DFT results

We ran HSE06 on an Os dopant on a Zr site (Os<sub>Zr</sub>) in monoclinic zirconia in #14 (net magnetization 3 μB (q = +1), 2 μB (q = 0)) and found that its mass-weighted displacement ΔQ between the charge states (+1/0) is 1.42 amu^½ Å and its largest displacement of an atom between the charge states (+1/0) is 0.13 Å.
We ran LC-ωPBE-D3(BJ)/SMD//B3LYP-D4 on aqueous Si-N acid hydrolysis of Si(NH<sub>2</sub>)<sub>2</sub>F-NH<sub>2</sub> (SiN cluster model) with H<sub>3</sub>O⁺ (with 3 extra explicit water molecules and 1 M etchant, via an associative route) (remark: this method missed its lab check; the vibrations don't confirm a saddle) and found that its Gibbs energy of the fourth transition state relative to the separated reactants (Si-O forms, 25 °C) is -41.4 kJ/mol.
When Mg-doped polar orthorhombic ZrO<sub>2</sub> (Pca2₁) with Mg on 3.12% of cation sites and charge-compensating vacancies on 1.56% of O sites ((001) film, +3% epitaxial strain, one Zr<sub>31</sub>MgO<sub>63</sub> SQS supercell) is calculated with r²SCAN+rVV10, the mean Born effective charge of Mg is 2.24 e, the mean Born effective charge of Zr is 5.33 e and the mean Born effective charge of O is -2.66 e.
When a Zn atom (bonded to 4 O at 1.89 to 2.10 Å) in amorphous InGaZnO4 (cooled at 3 K/ps) (defect-free, quenched sample 3) is calculated with r2SCAN (remark: such values missed their lab check; a learned potential made the glass), the quadrupole coupling C_Q of ⁶⁷Zn is 25.3 MHz and the field-gradient asymmetry η is 0.54.